Calculated properties

1. amorphous HfO2 between TiN(001) electrodes with 5.2 more O per nm², Ti atom (bonded to 5 N at 1.99 to 2.25 Å and 1 O at 2.06 Å; bonded to the added N; in the electrode's outer plane) at interstitial N (1.2 Å outside the electrode's outer plane) in a stack: PBEsol ΔSCF on r²SCAN geometries (remark: atoms' shifts narrowly missed their lab check; one small model of the interface; the stack has a lower, rebuilt form; includes a wider rearrangement of the stack) Ti 2p3/2 core-level binding energy referenced to E_F and calibrated against one experimental peak 456.02 eV, shift in the titanium 2p binding energy from its average in the interior of the electrode in the structure without the defect 0.52 eV, initial-state (IS) core-level shift ΔE_IS of Ti 2p, with the mean binding energy inside the electrode of the defect-free system taken as zero 0.33 eV, core-hole relaxation part of the Ti 2p chemical shift with respect to the average line inside the electrode in the pristine structure 0.19 eV
2. bare (001) surface of C54-TiSi2, surface Ti atom (bonded to 8 Si, and to F of the adsorbate; 0.1 Å above the adsorbate-free surface's top heavy atom; one of 4 alike) beside reacted MoF6 (split into F4Mo (on Si and Ti) and 2 × F (on Ti)), coverage 0.64 × 10¹⁴ cm⁻²: RPBE ΔSCF on r²SCAN+rVV10 geometries (remark: its lab check passed, but had no case like this; the thin slab distorts; the surface is metastable, as it has a lower form; its calibration, in a metal, may not carry over; other products may be lower) Ti 2p3/2 core-level binding energy relative to E_F (calibrated against one experimental peak) 454.26 eV
3. fully oxygen-covered TiN(111), with the O adatoms extending the N sublattice and a third of them carrying H, surface Ti atom (bonded to 3 O, and to 2 F of the adsorbate; 1.0 Å above the adsorbate-free surface's top heavy atom) beside reacted F2 (split into 2 × F (on Ti)), coverage 1.08 × 10¹⁴ cm⁻²: PBEsol ΔSCF on r²SCAN+rVV10 geometries (remark: its lab check passed, but had no case like this; an idealized termination; its calibration, in a metal, may not carry over; other products may be lower) Ti 2p3/2 core-level binding energy relative to E_F (calibrated against one experimental peak) 456.32 eV